DFT (r2SCAN) gives AgCu<sub>4</sub>IrNi (space group Cm, #8) a formation energy of 0.17 eV/atom.
vdW-DF2 predicts that CaCuMg (space group Pbcm, #57) (remark: doubtful: it includes the strain energy of another functional's geometry) has a formation energy of -0.24 eV/atom.
DFT (r2SCAN) predicts that a neutral zinc monovacancy (4-fold site) in ordered Mg<sub>0.5</sub>Zn<sub>1.5</sub>LaAl<sub>2</sub> (space group P-4m2, #115) (30-atom cell) has a mean outward shift of the defect site's first shell of neighbours of 0.026 Å and a largest shift of a host atom of 0.044 Å.
DFT (PBEsol) gives a neutral interstitial hydrogen atom in K<sub>2</sub>Mn<sub>3</sub>S<sub>4</sub> (space group P2/c, #13) (36-atom cell) (remark: not the ground state) a calculated widest gap near the Fermi level of 0.227 eV.
optB86b-vdW predicts that a (010) slab of BaMg<sub>2</sub>S<sub>3</sub> (space group Immm, #71) (12.9 Å film) has a calculated smallest direct gap of 1.836 eV.
DFT (r2SCAN) gives a (110)-oriented slab of CuMoZr<sub>2</sub> (about 7 Å thick, with Ni for the outermost Cu) a density of states within about 0.2 eV of the Fermi level of 1.203 states/eV per atom.
DFT (r2SCAN) predicts that TiTa2Ru4Al (space group R-3m) has a lattice constant a of 4.363 Å, a lattice constant c of 21.51 Å, a density of 11.82 g/cm³, a mean distance to the nearest neighbour of 2.666 Å and a shortest distance between two atoms of 2.658 Å.
DFT (r2SCAN) gives substitutional carbon on the nitrogen site (next to 3 Nb and 3 Ta) in N<sub>3</sub>NbTaV (space group P3m1, #156) (8.33% C) a density of states within about 0.4 eV of the Fermi level of 0.270 states/eV per atom.
DFT (PBEsol) predicts that ordered InP<sub>0.4</sub>As<sub>0.6</sub> (space group I-4m2, #119) has a lowest optical phonon at the zone centre (negative if imaginary) of 43.20 cm⁻¹.
sX-LDA predicts that the (10-10) surface of SrCa2O3 (space group P-3m1) (9.0 Å film) has a calculated smallest direct gap of 1.417 eV.
vdW-DF2 gives a (100) slab of CoFeTa<sub>4</sub> (space group I422, #97) (9.0 Å film) (remark: doubtful: it includes the strain energy of another functional's geometry) a surface energy of 2.40 J/m2.
DFT (r2SCAN) predicts that a (110) slab of Cl<sub>2</sub>KTl (space group Fm-3m, #225) (8.0 Å film) has an ionization energy of 5.90 eV.
r2SCAN+D3(BJ)-ATM predicts that a (110) slab of Ru<sub>2</sub>Ti<sub>3</sub> (space group P4/mmm, #123) (6.5 Å film) has a work function of 4.47 eV.
hybrid DFT (HSE06) predicts that a (11-20) slab of Al<sub>3</sub>Cu<sub>3</sub>Ir<sub>2</sub> (space group P3m1, #156) (6.2 Å film) (remark: doubtful: it includes the strain energy of another functional's geometry) has a surface energy of 1.63 J/m2.
DFT (PBEsol) gives a neutral yttrium monovacancy in As<sub>2</sub>Ni<sub>4</sub>Y (space group P4<sub>2</sub>/mnm, #136) (28-atom cell, from the pure elements) a formation energy of 3.72 eV.
MS2 gives the (110) surface of RbKNaSb (space group F-43m) (11.5 Å film) an ionization energy of 2.61 eV.
HISS gives a (010) slab of Pb<sub>4</sub>SSe<sub>4</sub>Sn (space group C2/m, #12) (8.5 Å film) an electron affinity of 3.33 eV.
PET-OMat-S (machine-learned potential) predicts that ordered In<sub>0.5</sub>Al<sub>0.5</sub>Se (space group P-1, #2) has a shear modulus (Hill average) of 7.52 GPa, a Young's modulus (Hill average) of 18.37 GPa, a Poisson's ratio (Hill average) of 0.222, a longitudinal speed of sound in a polycrystal of 2.231 km/s, a transverse speed of sound in a polycrystal of 1.333 km/s and an elastic Debye temperature of 142.3 K.
DFT (PBEsol) gives a neutral copper monovacancy (6-fold site) in Ag<sub>7</sub>Cu<sub>3</sub> (space group R-3m, #166) (40-atom cell, Cu-rich) a formation energy of 1.19 eV.
AM05 gives Mg3Pd4Al2 (space group P-3m1) a density of states within about 0.4 eV of the Fermi level of 0.378 states/eV per atom.
DFT (PBEsol) gives BRu<sub>6</sub>Sc<sub>2</sub> (space group Fm-3m, #225) a volume of 13.9 Å³/atom.
HISS gives a (100) slab of BNaO<sub>4</sub>Ti (space group I-4, #82) (4.9 Å film) a calculated smallest direct gap of 6.525 eV.
vdW-DF-C09 gives IrLa<sub>2</sub>Ni<sub>4</sub>Sb<sub>3</sub> (space group P-4m2, #115) a density of states within about 0.4 eV of the Fermi level of 0.920 states/eV per atom.
r2SCAN+D4 predicts that a neutral indium monovacancy (site 3 of 3) in ordered In<sub>0.375</sub>Ga<sub>0.5</sub>Al<sub>0.125</sub>N (space group R3m, #160) (48-atom cell) has a calculated gap between filled and empty levels of 0.126 eV.